DFT results

## TaNbMo5P7 (P3m1, #156), neutral Mo vacancy (V_Mo) (site 2 of 5), 42-site supercell
r2SCAN-L results
density of states within about 0.4 eV of the Fermi level: 0.427 states/eV per atom

## Ca2PbBr6 (P-31m, #162), (10-10)-oriented surface, 6.3 Å thick
PBEsol results
surface energy: 0.36 J/m2

## Mn4N (Pm-3m, #221), Bi-for-Mn substitution (Bi_Mn) (12-fold site), 6.25% Bi doping
PBEsol results
remark: doubtful
density of states within about 0.4 eV of the Fermi level: 0.961 states/eV per atom
spin polarisation near the Fermi level: 15.98 %
net spin moment of the cell: 0.863 μB
largest spin moment on one atom: 2.689 μB

## LaCO (C2/m, #12), (010)-oriented surface, 7.9 Å thick
r2SCAN results
electron affinity: 1.51 eV

## ZnTa2O6 (P42/mnm, #136), (001)-oriented surface, 18.3 Å thick
AM05 results
electron affinity: 4.55 eV

## Ca2Pd3Sb2 (C2/m, #12)
r2SCAN results
computed band gap: 0.00 eV

## Nb4W3 (R-3m, #166), (0001)-oriented surface, 6.5 Å thick
r2SCAN+SOC results
density of states within about 0.2 eV of the Fermi level: 1.441 states/eV per atom

## Fr6Ga8Sn (Cm, #8), pair in the middle configuration
HSE06 results
remark: doubtful: it includes the strain energy of another functional's geometry
interaction energy of the pair (negative for attraction): 0.234 eV

## Ba2MnWO6 (I4/mmm, #139), Mo-for-W substitution (Mo_W), 1/4 substitution
HISS results
remark: not the ground state; doubtful: the result may owe much to the strain of another method's geometry
computed widest gap near the Fermi level: 1.846 eV
computed gap between filled and empty levels: 1.846 eV

## Ti5Ge2Sb (I4/mcm, #140), neutral Sb vacancy (V_Sb), pure-element reservoirs, 32-atom supercell
HSE06 results
remark: doubtful: it includes the strain energy of another functional's geometry
formation energy: 5.36 eV

## CrIr5, film with its surfaces parallel to the (10-10) planes, film thickness ca. 12 Å, Miller–Bravais indices {11-20} in the hexagonal parent, Rh substitution at the outermost Ir positions
HSE12s results
computed band gap: 0.00 eV

## CsSrBr3 (R3c)
PBEsol+D3(BJ) results
remark: doubtful: it includes the strain energy of another functional's geometry
formation energy: -2.42 eV/atom

## TaGaOCl4 (C2), sheet, 1 layer
r2SCAN results
remark: doubtful: it includes the strain energy of another functional's geometry
formation energy: -1.66 eV/atom

## CsYHgSe3 (Cmcm, #63), (110)-oriented surface, 12.2 Å thick
PBEsol results
ionization potential: 5.25 eV

## Mg2YCu2Ge2 (R-3m, #166), In-for-Ge substitution (In_Ge), 1/8 substitution
r2SCAN+SOC results
density of states within about 0.4 eV of the Fermi level: 0.217 states/eV per atom

## CoGa2 (Cmcm, #63), (001)-oriented surface, 22.4 Å thick
r2SCAN results
surface energy: 1.50 J/m2

## Ni2AgAl3 (P3m1), neutral Ni-on-Ag antisite, 24-atom cell
LDA results
density of states within about 0.4 eV of the Fermi level: 0.531 states/eV per atom

## Sc2CoGa (Fm-3m)
HSE06 results
remark: not the ground state
density of states within about 0.4 eV of the Fermi level: 0.359 states/eV per atom
spin polarisation near the Fermi level: 0.18 %
largest spin moment on one atom: 1.893 μB

## Rb2MnI6 (Fm-3m, #225), (111)-oriented surface, 12.8 Å thick
HISS results
computed band gap: 0.28 eV

## Rh2PdSb (I4/mmm)
r2SCAN+rVV10 results
density of states within about 0.4 eV of the Fermi level: 0.895 states/eV per atom

## CaCo6Sb4 (P-6m2, #187), neutral Co vacancy (V_Co) (11-fold site), 33-site supercell
vdW-DF-cx results
density of states within about 0.4 eV of the Fermi level: 0.962 states/eV per atom
spin polarisation near the Fermi level: -14.98 %
net spin moment of the cell: 4.47 μB
largest spin moment on one atom: 0.654 μB

## TiSe2 (R-3m, #166)
r2SCAN+D3(BJ) results
lattice constant a: 3.533 Å
lattice constant c: 18.72 Å
density: 5.066 g/cm³
mean distance to the nearest neighbour: 2.546 Å
mean spacing of the layers: 6.240 Å
observed: TiSe2 (hexagonal, P-3m1): density 5.26 g/cm³

## La2Pd3AlSi4 (P-4m2, #115), neutral H at an interstitial site (H_i), pure-element reservoirs, 40-atom supercell
r2SCAN+SOC results
formation energy: 0.55 eV

## In3Ga4P4As3 (R3m, #160), neutral In-on-As antisite defect (In_As) (next to 1 Ga and 3 In), 42-site supercell
LDA results
computed gap between filled and empty levels: 0.000 eV

## CuAl2AsSe2 (I-4m2)
r2SCAN results
lattice constant a: 3.954 Å
lattice constant c: 16.91 Å

## Pt2Pd2Ni5 (C2/m, #12)
PBEsol results
bulk modulus: 230 GPa

## RaPbTeO6 (P312), (11-20) surface, 11.0 Å film
r2SCAN+rVV10 results
electron affinity: 5.20 eV

## Co2PtNi2 (C2/m, #12)
PBEsol results
formation energy: -0.04 eV/atom

## FeCoAs4 (P2/m, #10)
OFR2 results
remark: doubtful: the average over energy may be far from the value at the Fermi level itself, and can even change the other way
density of states within about 0.4 eV of the Fermi level: 0.296 states/eV per atom

## Sr2YAsO6 (R-3, #148), Ge-for-As substitution (Ge_As), 1/4 substitution
MACE-MPA-0 (machine-learned potential) results
substitution energy: -0.14 eV

## SrNi2Sb2 (P4/nmm), (100) surface, 8.9 Å film
LDA results
computed band gap: 0.00 eV

## V2NiSi2 (C2/m), (001) surface, 22.8 Å film
HSE06 results
computed band gap: 0.00 eV